Simulation summary

* rubidium iron oxide RbFe3O6 [P63/m]: r2SCAN+U (remark: the magnetic order is undecided) net moment 0.30 μB/atom
* radium calcium chloride Ra2CaCl6 [Fm-3m]: HSE06 calculated least direct gap 5.61 eV
* 3R-Nb2CS2: r2SCAN+D3 net moment 0.00 μB/atom
* copper scandium sulfide Cu3ScS3 [P-31m]: HSE06 energy of formation -0.97 eV/atom
* KTeF5 [Pbcm]: r2SCAN net moment 0.00 μB/atom
* Rb2PbF6 [Fm-3m]: DD-r2SCANH with spin-orbit coupling calculated band gap 8.90 eV
* AgBI4 [I222]: r2SCAN+rVV10 volume 35.4 Å³/atom
* lithium lutetium tin germanide Li3Lu3SnGe2 [P-62m]: r2SCAN volume 19.9 Å³/atom
* barium aluminum telluride BaAl4Te7 [Pmn21]: r2SCAN+rVV10 density 4.73 g/cm³, energy above competing phases 33 meV/atom, cohesive energy 3.70 eV/atom
* LiRbSiP2 [P4222]: r2SCAN+rVV10 calculated least direct gap 1.87 eV
* LuK2Te2Cl [P63/mmc]: HSE06 calculated band gap 2.15 eV
* copper manganese chloride Cu2MnCl4 [Cmmm]: r2SCAN largest atomic moment 4.37 μB, magnetisation 0.00 T, lead of parallel spins over the best other order -4 meV per magnetic atom